P on Si's site near the interface of SiO2 on Si3N4, 0.9 Å into the amorphous SiO2 from interface 2, at a site bonded to 1 N + 3 O | TASK (remark: one site in one model; a metastable level in HSE06; the same calculation in HSE06 missed its lab check) | +1/0 trap level above the valence band edge of amorphous Si$_{3}$N$_{4}$: 2.11 eV | 0/-1 trap level above the valence band edge of amorphous Si$_{3}$N$_{4}$: 1.90 eV